formula; space group; case; functional; remark; result
Si(110) surface with all other sites capped by H; -; "band of the bend of SiH bonded to three Si (the higher in wavenumber of 2 such; one mode per cell) at the reacting site after the step Si2H5* → SiH* + SiH4(g) (at two bonded surface atoms (Si-Si2H5 and Si-H)), cell covering 1.3 square nanometres"; DFT (PBEsol); the product may have lower forms; harmonic frequency 603 1/cm
alpha-quartz SiO2; P3221; C on Si's site next to F on O's site, charge 0, C1 symmetry, local vibrational mode: the highest of 4, mainly a stretch of O-C; PBEsol at r2SCAN's lattice; its lab check passed, but had no case like this; harmonic vibrational frequency 1295 1/cm